Calculations on Ni₂₅RhPd₅AuGe₃₀BAs (space group Pm) with DFT-r2SCAN yield a density of 8.55 g/cm³, an energy above competing phases of 47 meV/atom, a cohesive energy of 4.49 eV/atom and a states at Fermi level of 0.29 per eV per atom. Calculations on TaNbO₅ (space group I4₁md) with DFT-r2SCAN yield a density of 6.08 g/cm³, an energy above competing phases of 11 meV/atom and a cohesive energy of 7.06 eV/atom. With DFT-r2SCAN, we obtain for Zr2Mo3C5 (space group P-6m2) a density of 7.85 g/cm³, an energy above competing phases of 32 meV/atom, a cohesive energy of 7.10 eV/atom and a states at Fermi level of 0.16 per eV per atom. Calculations on MgZn2Be2Te5 (space group I-4m2) with DFT-r2SCAN yield a density of 4.98 g/cm³, an energy above competing phases of 33 meV/atom and a cohesive energy of 2.95 eV/atom.